ZnTi3N2 (P6_3/mmc) was studied in r²SCAN, where its average QTAIM atomic volume of Zn equals 20.7 Å3, its average QTAIM atomic volume of Ti equals 9.3 Å3 and its average QTAIM atomic volume of N equals 11.3 Å3. Mg2Rh3Ge2 (R3m) was studied in r²SCAN, where its ωp equals 4.78 eV, its Fermi velocity vF (rms) equals 4.92 ×10⁵ m/s, its ρ0λ product equals 11.6 ×10⁻¹⁶ Ω m², its lowest plasma frequency ωp equals 3.63 eV, its Drude plasma energy (maximum over directions) equals 5.26 eV and its best-axis ρλ equals 9.49 ×10⁻¹⁶ Ω m². Within r2SCAN+rVV10, BaSn2Bi (Cmcm) is found to have an elastic tensor component C11 of 80.7 GPa, an elastic tensor component C12 of 14.9 GPa, an elastic tensor component C13 of 29.3 GPa, an elastic tensor component C22 of 49.1 GPa, an elastic tensor component C23 of 22.4 GPa and an elastic tensor component C33 of 55.2 GPa. Within r²SCAN, Cs3Rb4Au5O2 (Immm) is found to have a computed smallest valence-to-conduction band separation at the same k-point of 0.82 eV and a computed electronic band gap Eg with SOC included of 0.67 eV. EuPaP2 (R-3m) was studied in r²SCAN, where its optical absorption per unit volume of a small spherical particle in water between 400 and 700 nm equals 12 μm²/μm³ and its optical absorption per unit volume of a small spherical particle in water between 700 and 1350 nm equals 8.8 μm²/μm³. C8H2CdCl2O4 (P21/c) was studied in r2SCAN+rVV10, where its computed band-gap energy equals 3.08 eV. Within r²SCAN, RbTl4Np3O12 (Im-3m) is found to have an atomic volume of 17.2 Å³ per atom. Within r²SCAN, La4CoSnBi (Cmcm) is found to have a mean imaginary part of the interband dielectric function from 800 to 2500 nm of 22. Within r²SCAN, K2AgMgF6 (P4/mmm) is found to have a net magnetization of 0.00 μB/atom. Within r2SCAN with spin–orbit coupling, K2HBr (Pnma) is found to have a spin splitting of the valence band of 0.00 meV, a linear spin-splitting coefficient for holes of 0.00 eV Å, a SOC-induced conduction-band spin splitting of 0.00 meV and a conduction band spin splitting parameter αc of 0.00 eV Å. Within r2SCAN+rVV10, ZnIn2Bi (R3m) is found to have a spectral width of the hyperbolic regime of 0.00 eV and a mean imaginary part of the interband dielectric function from 800 to 2500 nm of 71. Ba2Au3Zn4Ga (P-4m2) was studied in r²SCAN, where its optical dielectric constant (real part, 633 nm) equals -12 and its absorptive part ε2 of the complex permittivity for 633 nm light equals 18. Within r²SCAN, Sr4Ga2O7 (P2_1/c) is found to have a mean atoms-in-molecules (AIM) charge on Sr of 1.60 e, a mean atoms-in-molecules (AIM) charge on Ga of 1.82 e and a mean atoms-in-molecules (AIM) charge on O of -1.44 e. Y2AlSn (Amm2) was studied in r²SCAN, where its N(EF) equals 0.64 per eV per atom. Within r²SCAN, Nb3Ru4Ga (R-3m) is found to have a normalized volume derivative of the magnetic moment, (V/M)(dM/dV) of 14.1 and a modulus of hydrostatic compression of 245 GPa. NdRh3B2 (P6/mmm) was studied in r²SCAN, where its ωp equals 4.81 eV, its Fermi velocity vF (rms) equals 5.06 ×10⁵ m/s, its ρ0λ product equals 11.9 ×10⁻¹⁶ Ω m², its lowest plasma frequency ωp equals 3.18 eV, its Drude plasma energy (maximum over directions) equals 7.00 eV and its best-axis ρλ equals 5.91 ×10⁻¹⁶ Ω m². ScAg2Au (I-4m2) was studied in r²SCAN, where its Sc 3d orbital occupancy per atom equals 1.9, its band center ε_3d − EF of occupied Sc states equals -2.35 eV, its Ag 4d orbital occupancy per atom equals 9.8, its band center ε_4d − EF of occupied Ag states equals -5.11 eV, its Au 5d orbital occupancy per atom equals 9.7 and its band center ε_5d − EF of occupied Au states equals -4.84 eV. Li6CoO4 (P42/nmc) was studied in r2SCAN+U, where its splitting between the top valence band and the next same-spin band equals 0.10 eV. Eu2Cu(SO4)2(TeO3)2 (P-1) was studied in r²SCAN, where its Eu atomic magnetic moment μ(Eu) equals 6.09 μB and its Cu atomic magnetic moment μ(Cu) equals 0.50 μB. Within r2SCAN+U, NiCoMnF6 (P4_2nm) is found to have a hole effective mass in the ab plane of 3.6 m_0. Bi2Sn3S6 (C2/m) was studied in r2SCAN+rVV10, where its hole eff. mass (7° from a) equals 0.19 m_0, its effective mass of holes in the b direction equals 0.21 m_0 and its hole effective mass at 7° from the normal to the ab plane equals 0.54 m_0. Within r²SCAN, Ti2Co2PdAl5 (P4/mbm) is found to have a Fermi-level DOS projected onto Ti 3d orbitals (per eV per Ti atom) of 0.62, a Fermi-level DOS projected onto Co 3d orbitals (per eV per Co atom) of 0.34, a Fermi-level DOS projected onto Pd 4d orbitals (per eV per Pd atom) of 0.21 and a Fermi-level DOS projected onto Al 3p orbitals (per eV per Al atom) of 0.16. Within HSE06 with spin–orbit coupling, Ag2HgSnSe2S2 (Fmm2) is found to have a minimum electron effective mass m*e,min over all directions of 0.10 m_0, a conduction-band effective mass along the heaviest axis of 0.11 m_0, an electron DOS mass mde of 0.097 m_0, an effective density of states for electrons at T = 300 K of 7.6e+17 cm^-3, a hole effective mass mh* of 0.50 m_0 and an effective mass of holes mh along the lowest-mass direction of 0.21 m_0. ThNiSiH (P3m1) was studied in r²SCAN, where its Th 6d orbital occupancy per atom equals 2.8, its band center ε_6d − EF of occupied Th states equals -2.94 eV, its Th 5f orbital occupancy per atom equals 0.6, its band center ε_5f − EF of occupied Th states equals -1.71 eV, its Ni 3d orbital occupancy per atom equals 8.8 and its band center ε_3d − EF of occupied Ni states equals -2.03 eV.